| compound | symmetry | theory | result |
|---|---|---|---|
| SnPd5Se | P4/mmm, No. 123 | DFT-r2SCAN | R at λ = 450 nm 55 %; R at λ = 550 nm 56 %; R at λ = 633 nm 61 %; R at λ = 650 nm 61 % |
| CoNaKO3 | C2/c, No. 15 | r2SCAN+U | energy above the ground-state hull 31 meV/atom; density 3.51 g/cm^3 |
| BiAgS2 | C2/c, No. 15 | DFT-r2SCAN | average Bader charge of Ag 0.45 e; average Bader charge of Bi 1.27 e; average Bader charge of S -0.86 e |
| VCeOTe2 | C2/m, No. 12 | DFT-r2SCAN | total magnetic moment per atom 0.63 μB per atom |
| IrCr | Pnma, No. 62 | DFT-r2SCAN | minimum Cr–Ir interatomic distance 2.61 Å |
| Al6Ag6Sr | Immm, No. 71 | DFT-r2SCAN | imaginary part of the dielectric constant due to interband transitions at 0.5 eV 99; imaginary part of the dielectric constant due to interband transitions at 0.75 eV 79; imaginary part of the dielectric constant due to interband transitions at 1 eV 56; imaginary part of the dielectric constant due to interband transitions at 1.25 eV 40; imaginary part of the dielectric constant due to interband transitions at 1.5 eV 32; imaginary part of the dielectric constant due to interband transitions at 2 eV 21 |
| C10H8F5O4Re | P-1, No. 2 | DFT-r2SCAN | r2SCAN band gap without spin-orbit coupling 2.41 eV |
| SnIrZr | P-62c, No. 190 | DFT-r2SCAN | average volume of zirconium atoms by Bader partitioning 14.0 Å³; average volume of iridium atoms by Bader partitioning 24.3 Å³; average volume of tin atoms by Bader partitioning 19.3 Å³ |
| PbTlF3 | R3c, No. 161 | DFT-r2SCAN | volume per atom 19.8 Å^3/atom |
| VTaNa2Se4 | P-6m2, No. 187 | DFT-r2SCAN | number of electrons in occupied 5d states per Ta atom 4.0; occupied Ta 5d band center relative to the Fermi level -2.83 eV; number of electrons in occupied 3d states per V atom 3.7; occupied V 3d band center relative to the Fermi level -2.19 eV; number of electrons in occupied 4p states per Se atom 4.7; occupied Se 4p band center relative to the Fermi level -3.84 eV |
| RaLaCuO5B | P4bm, No. 100 | r2SCAN shifted to the HSE06 gap | direct-transition absorption onset at α = 1 × 10⁴ cm⁻¹ 3.36 eV; calculated onset–gap separation (E_onset − E_gap) 0.68 eV; direct-transition absorption onset at α = 10 × 10⁴ cm⁻¹ 3.39 eV; α_dir(589 nm) 0.00 per μm; ideal solar cell efficiency for a 0.5 μm thick absorber with direct absorption only 1.5 % |
| C4H5N3S | P21/c, No. 14 | r2SCAN+rVV10 | V_zz at the S nucleus -20.8 ×10²¹ V/m²; EFG asymmetry (S) 0.89; magnitude of the S quadrupole coupling constant 34.9 MHz; highest nuclear quadrupole resonance frequency of sulfur 19.6 MHz |
| FeCoCs2S4 | Fddd, No. 70 | r2SCAN+rVV10 | magnitude of the S quadrupole coupling constant 7.85 MHz; highest nuclear quadrupole resonance frequency of sulfur 4.00 MHz |
| MoMgSr2O6 | C2/m, No. 12 | DFT-r2SCAN | average Bader charge of Sr 1.64 e; average Bader charge of Mg 1.76 e; average Bader charge of Mo 2.87 e; average Bader charge of O -1.32 e |
| Sc5HfCu6 | Cmmm | DFT-r2SCAN | reflectance dip wavelength 460 nm; reflectance R(λ_dip) 30 % |
| YTlGeSe3 | P21/m, No. 11 | r2SCAN+rVV10 | average Bader charge of Tl 0.60 e; average Bader charge of Y 1.94 e; average Bader charge of Ge 0.58 e; average Bader charge of Se -1.04 e |